HSE06 on r2SCAN geometries run on amorphous oxide of Ga and Zn in the atomic ratio 1:2, O atom (bonded to 2 Ga and 1 Zn; 3.35 Å from the defect) at an O vacancy (charge 0; the missing O was bonded to 1 Ga and 2 Zn; nearest metals Ga at 1.5 Å, Zn at 1.6 Å, Zn at 2.0 Å, Ga at 3.1 Å and Zn at 3.6 Å) (remark: such values missed their lab check; a learned potential made the glass) finished: C_Q (e²qQ/h) of ¹⁷O = 5.87 MHz
r2SCAN on rescaled PBEsol geometries run on hexagonal cobalt metal (Co) in P63/mmc, unsupported 1.78-nm-thick nanosheet with (0001) faces, made, 9-atomic-layer-thick film finished: maximum atomic magnetic moment = 1.89 Bohr magnetons, minimum local magnetic moment (negative if antiparallel to the largest) = 1.81 Bohr magnetons, sum of local magnetic moments per 9-atom cell = 16.49 Bohr magnetons
DD-PBE0 run on interstitial oxygen in amorphous indium gallium zinc oxide (In:Ga:Zn = 1:2:1), at a site where it rests at charge 0 as a peroxide ion, with O bonded to Zn at 2.04 Å, Zn at 2.04 Å, Zn at 2.05 Å, and O bonded to Ga at 2.01 Å, In at 2.20 Å, Fermi level at the conduction band minimum, against ½O2 (remark: a learned potential made the glass; not checked against measurements, and a related check on crystals missed; a single hole may be bound too weakly; one site in one model) finished: formation energy at charge -1 = -0.35 eV
r2SCAN + Landauer transport run on O impurity at an interstitial site in the Σ75 asymmetric GB of fcc Cu, θ = 52.2°, (3 -4 0)/(2 -11 10), stability rank 87 (of 96 sites, from the most stable down) by ML interatomic potential, 1.04 solute atoms per nm² of area (remark: this method missed its lab check on pure metals' clean boundaries) finished: solute-induced increase in specific grain boundary resistance = 0.112 fΩ m², RA product = 0.308 fΩ m², ⟨R⟩, average electron reflection probability = 26.5 %, Landauer–Büttiker conductance per unit area = 0.8589 ×10¹⁵ S/m²
transition-state theory on rev-vdW-DF2//r2SCAN+rVV10 run on amorphous TiO2 with 4.1 OH per nm², reaction Ru(tmm)(CO)3 → Ru(tmm)(CO)2* + CO (Ru(tmm)(CO)3 = tricarbonyl(trimethylenemethane)ruthenium) at a full inhibitor layer of butanethiol (bound by BuSH + OH* → C4H9S* + H2O; 2.7 per nm²), less one molecule per cell,, 1.46 nm² cell, gas at 10 Pa (remark: not checked against measurements; from a constrained structure, not a true saddle; one patch of a glass that a learned potential made; with estimated vibrations) finished: log10 of the site-normalised net rate (s⁻¹) at 150 °C, parallel reactions not considered = -16.7, log10 of the site-normalised net rate (s⁻¹) at 250 °C, parallel reactions not considered = -13.7, log10 of the site-normalised net rate (s⁻¹) at 350 °C, parallel reactions not considered = -11.6
DFT-HSE06 run on a Si dangling bond (backed by three O) with Sb in place of the Si near the interface of SiO2 on the polar faces of 4H-SiC, 4.6 Å into the amorphous SiO2 from interface 1, the Si face, (0001), of 4H-SiC against SiO2 (remark: one site in one model; not checked against measurements) finished: passivation reaction energy (negative if exothermic) exchanging atoms with rhombohedral Sb and Si (Fermi level at mid-gap of 4H-SiC) = 1.80 eV
DFT-HSE06 run on c-elemental silicon, sulfur at a substitutional site paired with an interstitial chlorine atom, μ_tot(q = +1) = 0 μB, μ_tot(q = 0) = 1 μB (remark: it has rearranged away from the named sites; such energies were too low in their lab check) finished: Franck-Condon photoionization energy for electron release from charge 0 = 0.61 eV, vertical PL energy, valence band hole captured by the defect at q = 0 = 0.53 eV
r2SCAN+rVV10 run on Ce-substituted ZrO2 with the tetragonal P42/nmc structure and an Ce cation fraction of 6.25%, coherent with the (001) plane of the polar phase at 0% biaxial strain, in its own most stable orientation, one SQS supercell (Zr30Ce2O64) (remark: this method missed its lab check) finished: energy difference from the polar Pca2_1 film, E − E_film(Pca2_1) = 22.3 meV per formula unit
DFT-HSE06 run on Si vacancy near the interface of pseudomorphic Si0.5Ge0.5 on Si(001), 0.7 Å on the Si side of interface 1, site with 1 Ge and 3 Si bonded neighbours (remark: one site in one model; one charge is only metastable; the defect moves or rebonds away from this site; a nearby site is lower; a lower state of another sort isn't counted; this method missed its lab check; includes rebonding) finished: vertical CTL from q = 0 to q = -1 with respect to the Si0.5Ge0.5 VBM = 0.41 eV, vertical CTL from q = -1 to q = 0 with respect to the Si0.5Ge0.5 VBM = 0.11 eV, 1D configuration coordinate offset ΔQ, charge states 0/-1 = 11.2 amu^½ Å
rev-vdW-DF2 run on Al(CH2CHCH2)(C2H5)2* dissociation into Al(CH2CHCH2)(C2H5)* and C2H5* on the Al/Rh-terminated RhAl(110) surface finished: Al-C bond length in the transition state (breaking bond) = 2.80 Å, rigid-slab imaginary frequency at the first-order saddle point, given as a positive number = 20 cm⁻¹, q_Bader(ads) at the TS = 0.32 e, ZPE difference between transition state and initial state = -0.02 eV
r2SCAN+rVV10 run on free-standing HfO2 slab (parent phase: monoclinic P21/c, orientation: (-111), cation layers: 5), 4 HF(ads) per side per cell, cell area 44 Å² (remark: not checked against measurements) finished: surface formation energy (mean of both faces, relative to the crystal and free HF at 0 K) = -1.06 J/m², ΔE vs. bulk m-phase (P21/c) and free HF at 0 K = -287.9 meV per cation, [E(slab + n HF) − E(bare slab) − n E(HF)]/n = -1.742 eV
RPBE ΔSCF on r2SCAN+rVV10 geometries run on bare, unpassivated NiSi(010) (space group No. 62, Pnma setting, b shortest), C atom (bonded to O and Mo, and to Ni of the surface) of intact adsorbed Mo(CO)6, surface coverage 0.89 nm⁻² (remark: not checked against measurements; the thin slab distorts; the surface is metastable, as it has a lower form; at best metastable, as a reacted form is lower; a bond of the surface opens) finished: C 1s core-level shift (work function of the adsorbate-free surface added) with respect to C bound to O and Mo in gaseous molybdenum hexacarbonyl = -3.27 eV
DFT-PBEsol run on tetragonal P42/nmc ZrO2, polar-phase (011) in-plane lattice, ε_∥ = +3%, this phase in its lowest-energy epitaxial orientation (remark: not checked against measurements; the tetragonal cell is distorted, and is tetragonal only on average) finished: shortest cell edge in the pseudocubic setting = 5.068 Å, intermediate axis length of the pseudocubic unit cell = 5.068 Å, longest pseudocubic lattice constant = 5.415 Å
PBEsol on HSE06 geometries run on β-trisilicon tetranitride, phosphorus on the silicon site paired with an interstitial hydrogen atom, spin-1/2 center with charge -1 and roughly C1 symmetry (remark: this charge is never the stable one) finished: total hydrogen spin population = 0.00 electrons, total nitrogen spin population = 0.33 electrons, total phosphorus spin population = 0.55 electrons, total silicon spin population = 0.12 electrons
DD-PBE0 on r2SCAN geometries run on one Ir interstitial in FSG (SiOF) with 7% F, charge q = +1, E_F − E_VBM = E_g/2, mean of the per-cell minimum-energy sites (remark: not checked against measurements; the glass is a bond-switching model) finished: formation energy with μ_Ir set to the energy of an isolated Ir atom = -1.25 eV
r2SCAN+rVV10 run on W(110) (clean surface), reaction HfCp(NMe2)3 → C11H22HfN3* + H* (by C-H scission; HfCp(NMe2)3 = (cyclopentadienyl)tris(dimethylamido)hafnium) at a full inhibitor layer of HCOOH (bound by HCOOH → CHO2* + ½ H2; 7.4 per nm²), less one molecule per cell,, 1.48 nm² of surface per supercell finished: length of the reacting C–H bond in the transition-state structure = 1.97 Å, length of the reacting H–W bond in the transition-state structure = 1.82 Å, length of the reacting C–W bond in the transition-state structure = 3.40 Å
scalar-relativistic MP2 run on isolated neutral Cl–Ir diatomic system, lowest potential curve found, separated-atom asymptote set to zero (remark: not checked against measurements) finished: interaction energy at a separation of 0.9 Å = 213.9 eV
HSE06-D3(BJ)//r2SCAN+rVV10 run on Ge(100)-(2×1), with one H on each dimer atom, etch step (*Ge)GeF3 + HF(g) + HF(g) → *GeH + GeF4(g) + HF(g) (HF breaking the last Ge-Ge back bond, with a second HF as the proton's relay; once the site has reacted with 2 HF), 1.28 nm² cell (remark: its k-points omit Γ, so the gap may be too wide) finished: theoretical E_g of the thin slab before reaction, surface states included = 1.85 eV, highest occupied level of the slab relative to the vacuum level before reaction = -5.67 eV, pre-reaction lowest unoccupied energy level of the slab with respect to vacuum = -3.82 eV
LAK with a full core hole on r2SCAN geometries run on melt-quenched amorphous InGaZnO4 (quench rate 3 K/ps), O atom (neighbours Ga at 1.83 Å (which has 4 O), Ga at 1.87 Å (5 O), In at 2.22 Å (5 O); 3.32 Å from the defect) at an O vacancy (charge 0; the missing O was bonded to 2 In and 1 Zn; nearest metals In at 1.8 Å, In at 1.9 Å, Zn at 2.0 Å, Ga at 3.0 Å and Zn at 3.4 Å), convolved with a 1 eV broadening function, energies calibrated on the observed peak of ZnO (remark: not checked against measurements; a learned potential made the glass) finished: O K-edge XANES peak height (absolute cross section, peak 1 of 3) = 0.77 Mb, oxygen K-edge photoabsorption cross section at peak 2 of 3 = 0.95 Mb, O K-edge absorption cross section at the 3rd of 3 peaks = 0.47 Mb
ωB97M-V//r2SCAN+rVV10 run on fluorinated α-Al2O3 (0001) surface with an F coverage of 15.3 nm⁻², reaction Al* + 3 F* + CH3CN(g) → Al vacancy + AlF3(CH3CN)(g) at a top Al atom (originally bonded to 3 O and 3 F), periodic surface cell, 1.37 nm² in area (remark: not checked against measurements) finished: overall energy of reaction per atom etched = 3.27 eV
DFT-r2SCAN run on interstitial F at the coincidence interface of B20 CoSi(001) with O-terminated α-quartz SiO2(0001), one solute per 1.54 nm² of interface, lattice-matched at 8:7 surface cells with a 0° twist, mismatch strain of 2.9% and 1.8% taken up by SiO2 (remark: not checked against measurements; an idealized interface, with no sites tried inside the SiO2; the partner has distorted; may not be fully relaxed; the host has moments that may be an artifact; the interface was relaxed in a higher electronic state; the conductor would break within itself first; the fracture surfaces are metastable; the bare oxygen-rich face may have a lower form) finished: surface segregation energy of an interstitial solute from bulk CoSi onto the CoSi fracture surface (< 0 when bound) = -7.18 eV
DD-r2SCAN run on bixbyite In2O3 in Ia-3, interstitial O next to interstitial O, in its lowest form at each charge (remark: not checked against measurements) finished: Ω_rel for q = -2 with E_F at the valence-band maximum = 17.4 Å3, relaxation volume in charge state -2 with the Fermi level at the conduction band minimum = 6.0 Å3, lower bound over defect orientations of the formation energy change per unit tensile biaxial strain in the (001) plane, charge -2, Fermi level at VBM = -214 meV/%, (dE_f/dε_∥)_max over orientations, (001) biaxial strain, tension positive, q = -2, E_F = E_VBM = -175 meV/%, dE_f/dε for uniaxial stress ∥ [110] (ε > 0 in tension, q = -2, E_F = E_VBM, min. over orientations) = -87 meV/%, formation energy change per unit tensile strain under [110] uniaxial stress, highest value over orientations, q = -2, E_F at the valence band maximum = -34 meV/%
transition-state theory on r2SCAN+rVV10 run on α-cristobalite SiO2(101) with 4.9 single Si-OH groups per nm², reaction O-Mo(NtBu)2(NMe2)* + NH3 → O-Mo(NtBu)2(NH2)* + HNMe2 (co-reactant's ligand exchange; following O-H* + Mo(NtBu)2(NMe2)2 → O-Mo(NtBu)2(NMe2)* + HNMe2; the grafted Mo is bonded to one O of the surface), slab model with a 1.63 nm² lateral cell (remark: this method missed its lab check on barriers; a higher saddle may lie on the way; a lower path may exist) finished: log10 of the number of barrier crossings per second per free site from the gas at 1 Torr, 100 °C = -3.5, log10 of the number of barrier crossings per second per free site from the gas at 1 Torr, 200 °C = -2.4, log10 of the number of barrier crossings per second per free site from the gas at 1 Torr, 300 °C = -1.7, log10 of the number of barrier crossings per second per free site from the gas at 1 Torr, 400 °C = -1.1, base-10 logarithm of the rate constant (s⁻¹) at 100 °C, with the adsorbed state as the initial state = -1.2, base-10 logarithm of the rate constant (s⁻¹) at 200 °C, with the adsorbed state as the initial state = 1.6
DFT-r2SCAN run on In-Ga-Zn oxide (amorphous, 2:2:1 metal atomic ratio), O atom (of a hydroxyl; neighbours Ga at 1.86 Å (which has 4 O), In at 2.09 Å (6 O); H at 1.034 Å; 1.03 Å from the defect) at interstitial H (charge +1; as a hydroxyl; nearest metals Ga at 2.5 Å, Ga at 2.5 Å, In at 2.6 Å, Ga at 2.7 Å and In at 3.1 Å) (remark: such values missed their lab check; a learned potential made the glass) finished: C_Q (e²qQ/h) of ¹⁷O = 5.87 MHz, quadrupolar asymmetry parameter η_Q = 0.29
optB88-vdW//rev-vdW-DF2 run on SiH3 adsorbed on the CO-precovered Si-terminated CoSi2(111) surface (3.6 CO/nm²), slab area 1.12 × 10⁻¹⁴ cm² per cell (remark: the same calculation in rev-vdW-DF2 missed its lab check on clean surfaces) finished: E_f (vs. SiH4(g), H2(g)) = -0.52 eV, change in adsorbate binding energy from the clean surface (positive = weakened, negative = strengthened) = 0.29 eV
PBEsol + dilute-defect thermodynamics with r2SCAN vibrations run on orthorhombic yttrium monosilicide (YSi) in Cmcm, silicon interstitial, most favourable hollow-site position identified, excluding dumbbell configurations (remark: not checked against measurements) finished: log10 of the equilibrium defect concentration per lattice site at 400 °C in the stoichiometric crystal = -20.1, log10 c_eq (per lattice site) at 400 °C, Si-rich by 0.2 at.% = -12.9, log10 c_eq (per lattice site) at 400 °C, Y-rich by 0.2 at.% = -34.1
harmonic transition-state theory on rev-vdW-DF2 run on N(CH3)3* -> CH3N(CH2)CH3* + H* on γ-TiAl(110) with Al termination (remark: this method missed its lab check on barriers) finished: log10 k_fwd (s⁻¹) at 200 °C = -2.2, log10 k_fwd (s⁻¹) at 300 °C = 0.4, log10 k_fwd (s⁻¹) at 400 °C = 2.3, log10 of the reverse rate constant in s⁻¹ at 300 °C, per site at unit coverages = 0.1, log10 of the probability of reaction per surface impingement from the gas at 300 °C = -7.7
r2SCAN + spin-orbit coupling run on cubic La4CoCd in F-43m, r2SCAN-relaxed structure finished: ballistic conductance per unit area across the (001) plane = 0.162 ×10¹⁵ S/m², ballistic conductance per unit area across the (110) plane = 0.160 ×10¹⁵ S/m², ballistic conductance per unit area across the (111) plane = 0.161 ×10¹⁵ S/m²
r2SCAN+rVV10 run on pristine RuAl (110) facet, F atom (bonded to W) of intact adsorbed WF6, surface coverage 1.00 nm⁻² (remark: partly dissociated, with a bond stretched by over 18%; at best metastable, as a reacted form is lower) finished: bond length d(F-W) = 1.89 Å, height above the topmost non-hydrogen atom of the adsorbate-free surface = 3.7 Å
r2SCAN+rVV10 run on OSG (SiCOH) with one methyl group per Si atom (modeled as Si22C22O33H66), one He atom, at the bottleneck found in one amorphous cell, encircled by 14 Si and 14 O atoms, centered 1.59 Å from the closest unperturbed network atom, He and H making the closest contact at 2.17 Å (remark: not checked against measurements; the glass is a bond-switching model) finished: permeation activation energy E_P (maximum along the most favorable pathway through the glass, measured from the free gas) = 0.24 eV, diffusion activation energy E_D (maximum along the most favourable pathway through the glass, measured from the most stable site) = 0.26 eV, change in the permeation barrier due to zero-point motion = 0.03 eV
r2SCAN+rVV10 run on hydrogenated amorphous silicon carbonitride (a-SiCN:H, 21 at.% H, Si46N32C26H28 cell), reaction Si-H + HF → Si-F + H2 of one molecule with one Si-H bond, at the bond with the lowest TS energy found (remark: barely checked against measurements; the glass is a bond-switching model; this glass's gap and easiest reactions may be those of defects; probably about 0.2 eV too low, to judge by coupled cluster on molecules; a higher saddle may lie on the way) finished: barrier height from the molecule's lowest-energy configuration adjacent to the bond = 0.71 eV
DFT-HSE06 run on 4H-carborundum, phosphorus on the silicon site paired with an interstitial nitrogen atom, 4H polytype, charge +1, spin 1/2, on the quasi-cubic site of Si, about C1 symmetry, nucleus: Si with 1 N at 1.72 Å and 3 C at 1.84 to 1.91 Å, 2.53 Å from the atom with the most spin, mean of 2 alike finished: net unpaired spin inside the atomic Voronoi polyhedron = 0.024 electrons, atomic s spin population ρ_s (PAW sphere) = 0.008 electrons, net p-electron spin within the atom's projector augmented-wave sphere = 0.011 electrons, d-orbital spin population in the atom's PAW sphere = 0.007 electrons